Computed values

Task: estimate the SCAN+rVV10 result for InSbTeSSe in Pm.
Answer: effective mass of electrons 0.20 m0

Q: What does DFT-PBEsol give for CsNa2Sb in Fm-3m?
A: The effective mass of electrons is 0.27 m0.